Calculations on Zn₃CdTe₄ in I4̄2m with r2SCAN+rVV10 yield a density of 5.74 g/cm³, an energy above competing phases of 6 meV/atom and a cohesive energy of 2.57 eV/atom.

With DFT (r2SCAN), we obtain for W₆GaKTe₆ in P6̄ a volume of 26.4 Å³/atom.

Calculations on KBa3Ge2Ta2O12 in Pn-3m with DFT (r2SCAN) yield a volume of 13.0 Å³/atom.

With DFT (PBEsol), we obtain for Sn₃Ti in P4₂/mnm a volume of 24.3 Å³/atom.

Calculations on Pd29Se4 in P-42m with DFT (r2SCAN) yield a mean surface energy of the equilibrium shape of 0.79 J/m², a share of the equilibrium shape on its main form of face of 53 %, a flatness of the equilibrium shape of 2.96, an elongation of the equilibrium shape of 1, a sphericity of the equilibrium shape of 0.77 and a formation energy of a 5 nm particle of 0.052 eV per atom.

With DFT (r2SCAN), we obtain for NbCu₃Sr₂O₆ in P6₃/mcm a volume of 16.0 Å³/atom.

With DFT (r2SCAN), we obtain for Ta2FeAl3 in R-3m a largest atomic moment of 2.33 μB, a magnetisation of 0.33 T, a size of the spin polarisation at Fermi level of 26 % and a lead of parallel spins over the best other order of 28 meV per magnetic atom.

With DFT (r2SCAN), we obtain for AuPtCa₂C₈ in P6̄m2 a magnetic moment of 0.00 μB/atom.

Calculations on CoMnSb₂(101̄2) in P3̄m1 with DFT (r2SCAN) yield a surface energy of 0.96 J/m2.

Calculations on TaCo₂₀Se₄₂ in R3̄ with r2SCAN+rVV10 yield an exfoliation energy of 31.0 meV/Å² and an exfoliation energy without the dispersion term of 11.8 meV/Å².

Calculations on AlNi₁₀V₃ in C2/m with DFT (r2SCAN) yield a formation energy of -0.26 eV/atom.

Calculations on W₅Si₆(105) in I4/mmm with DFT (r2SCAN) yield a surface energy of 2.61 J/m2.

Calculations on Ni₂SbTe₂ in P6₃/mmc with DFT (r2SCAN) yield a density of 7.55 g/cm³, an energy above competing phases of -36 meV/atom, a cohesive energy of 3.55 eV/atom and a states at Fermi level of 0.44 per eV per atom.

With r2SCAN+rVV10, we obtain for CoCuTe₂ in P3m1 a largest atomic moment of 0.72 μB, a magnetisation of 0.06 T, a size of the spin polarisation at Fermi level of 30 % and a lead of parallel spins over the best other order of 18.9 meV per magnetic atom.

With DFT (r2SCAN), we obtain for Be3AsN in Pm-3m a density of 4.11 g/cm³, an energy above competing phases of 453 meV/atom and a cohesive energy of 4.05 eV/atom.

With r2SCAN+rVV10, we obtain for the (111) surface of In3SbSe3 in Pnma a work function of 4.45 eV.

Calculations on MoZnCeO₆ in P2₁2₁2 with hybrid DFT (HSE06) yield a volume of 12.9 Å³/atom.

With DFT (r2SCAN), we obtain for Al₃FeNbSc(112̄6) in R3̄m a surface energy of 1.84 J/m2.

With DFT (r2SCAN), we obtain for Pd₅La(213̄1) in P6/mmm a surface energy of 1.47 J/m2.

With DFT (r2SCAN), we obtain for β-AlAgO₂ a formation energy of -2.10 eV/atom.

With hybrid DFT (HSE06), we obtain for Ba₃C₂N₄Te in Pnnm a volume of 24.4 Å³/atom.

Calculations on InZn₂Li₄SbS₈ in P2 with hybrid DFT (HSE06) yield a calculated least direct gap of 2.23 eV.

Calculations on CsNaC₁₄Bi₆ in P6 with r2SCAN+rVV10 yield a shear modulus of 36 GPa and a Young's modulus of 90 GPa.

With r2SCAN+rVV10, we obtain for TaPdBaRbO₆ in F4̄3m a shear modulus of 113 GPa and a Young's modulus of 279 GPa.

Calculations on W₃KSi₆(001) in C2/m with r2SCAN+rVV10 yield a surface energy of 0.16 J/m2.

With DFT (r2SCAN), we obtain for Ta₄HfSc₃Ba₈O₂₄ in Pm3̄m a magnetic moment of 0.00 μB/atom.

With r2SCAN+U+rVV10, we obtain for MgCuTeSe₃O₁₀ in P1 a shear modulus of 24 GPa and a Young's modulus of 58 GPa.

Calculations on Co2NiGe3 in P212121 with DFT (r2SCAN) (remark: the magnetic order is undecided) yield a largest atomic moment of 0.39 μB, a magnetisation of 0.00 T, a size of the spin polarisation at Fermi level of 0.00 % and a lead of parallel spins over the best other order of -2 meV per magnetic atom.

With hybrid DFT (HSE06), we obtain for Ti3Sn7O20 in Cmmm a calculated least direct gap of 3.70 eV and a calculated band gap with spin-orbit coupling of 3.70 eV.

With DD-r2SCANH with spin-orbit coupling, we obtain for BaCaMg4N4 in P-3m1 an excess of the least direct gap over the band gap by DD-r2SCANH of 0.35 eV.

With hybrid DFT (HSE06), we obtain for In₂BiAsS₂ in P3m1 a calculated least direct gap of 0.32 eV and a calculated band gap with spin-orbit coupling of 0.12 eV.

Calculations on B2 MnV (no spin) with DFT (r2SCAN) yield a density of 7.57 g/cm³, a cohesive energy of 4.10 eV/atom and a states at Fermi level of 0.24 per eV per atom.